Calculated properties

methylated amorphous SiO2 (a model of SiOCH), with 2.8 Si-CH3 and 1.4 OH per nm², reaction [CHO2]* + Ru(EtCp)2 → EtCp* + [CHO2]Ru(EtCp) (Ru(EtCp)2 = bis(ethylcyclopentadienyl)ruthenium) at a full inhibitor layer of HCOOH (bound by HCOOH + OH* → CHO2* + H2O; 1.4 per nm²), 1.45 nm² cell, gas at 10 Pa
functional: transition-state theory on r2SCAN+rVV10
remark: not checked against measurements; from a constrained structure, not a true saddle; one patch of a glass that a learned potential made; the slab may have a lower form; with estimated vibrations
log₁₀ of the net reaction rate per surface site (s⁻¹) at 150 °C, side reactions ignored: -34.0
log₁₀ of the net reaction rate per surface site (s⁻¹) at 250 °C, side reactions ignored: -27.7
log₁₀ of the net reaction rate per surface site (s⁻¹) at 350 °C, side reactions ignored: -23.4

N on O's site in amorphous InGaZnO4 (cooled at 3 K/ps), at an O site originally bonded to Ga at 1.87 Å, Zn at 2.06 Å, In at 2.12 Å, Fermi level at the conduction band minimum, against ½N2 and ½O2
functional: HSE06 (relaxed in HSE06)
remark: a learned potential made the glass; not checked against measurements, and a related check on crystals missed; one site in one model
formation energy at charge +1: 5.47 eV
formation energy at charge 0: 4.51 eV
formation energy at charge -1: 3.27 eV

N2H4 adsorbate on a bare m-HfO2(-111) slab, molecularly adsorbed at 0.76 per nm²
functional: ωB97M-V//r2SCAN+rVV10
adsorption energy (negative if bound): -2.09 eV

bare Ru(0001), band of the antisymmetric deformation of CH3 bonded to N (mixed with the umbrella of CH3 bonded to N; the higher in wavenumber of 2 such; 2 modes per cell) at the reacting site before the step NMe2* + H* → HNMe2 (earlier: HNMe2 dissociates at a bond to H), 1.0 nm² cell
functional: r2SCAN+rVV10
remark: such values missed their lab check in r2SCAN+rVV10
lowest harmonic frequency in the band: 1471 cm-1
ν̃_harm of the band's highest-wavenumber component: 1490 cm-1

Mo (molybdenum) (Im-3m), jump of one solute Al atom into a neighboring Mo vacancy, 2.73 Å hop along (0.5, 0.5, 0.5) in fractional coordinates
functional: DFT (r2SCAN)
remark: not checked against measurements
forward hop barrier: 0.77 eV

otherwise H-passivated Si(001)-(2×1) surface, band of the antisymmetric deformation of SiH3 bonded to Si (4 modes per cell) at the reacting site after the step Si2H6(g) → SiH3* + SiH3* (at the two atoms of one dimer (bare Si and bare Si)), in-plane cell area of 2.4 nm²
functional: rev-vdW-DF2
remark: the product may have lower forms
intensity-weighted band centre (harmonic): 905 cm-1